DFT results

Crystal; Space group; Method; Volume [Å³/atom]
La12SnSi6; Im-3; r2SCAN meta-GGA; 31
TbFeSi; P4/nmm; r2SCAN meta-GGA; 18
Mg2ZnIn8; P4/mmm; r2SCAN meta-GGA; 24
NaTl3In2Br6; C2/m; r²SCAN+rVV10; 34
V4WMn5; P4/mmm; r2SCAN meta-GGA; 13
GdCuSnSe3; Cmcm; r2SCAN meta-GGA; 24
BaMnNiP2; I-4m2; r2SCAN meta-GGA; 19
ScMgPt; Pnma; r2SCAN meta-GGA; 19
Rb2KEuCl6; R-3m; r²SCAN+rVV10; 36
NiCoGaO4; P4122; r²SCAN+U; 10
LiBaSbCl6; P312; r²SCAN+rVV10; 29
La3Pd3Zn8; Immm; r2SCAN meta-GGA; 19
SrMg9Cu3; C2/m; r2SCAN meta-GGA; 21
Rh3Pd; P4/mmm; r2SCAN meta-GGA; 14
RbK2PtO4; I-4m2; r2SCAN meta-GGA; 18
Y8GaGe3Se4; R-3m; r²SCAN+rVV10; 25